We ran anisotropic Eliashberg theory in r²SCAN on the technetium ruthenium silicide TcRuSi (Pnma) (spin-orbit: if heavy) and found that its anisotropic Migdal–Eliashberg critical temperature Tc (r²SCAN, SOC-corrected where applicable) is 4.9 K.
When ordered Ba0.5Ca0.5Ag2 (P6/mmm) (spin-orbit: if heavy) is calculated with anisotropic Eliashberg theory in r²SCAN, the anisotropic Migdal–Eliashberg critical temperature Tc (r²SCAN, SOC-corrected where applicable) is 0.0 K.
When the gallium sulfide Ga3S4 (P-3m1) (spin-orbit: if heavy) is calculated with anisotropic Eliashberg theory in r²SCAN, the anisotropic Migdal–Eliashberg critical temperature Tc (r²SCAN, SOC-corrected where applicable) is 8.2 K.
When V2RuSi (Pma2) (spin-orbit: if heavy) is calculated with anisotropic Eliashberg theory in r²SCAN, the anisotropic Migdal–Eliashberg critical temperature Tc (r²SCAN, SOC-corrected where applicable) is 0.9 K.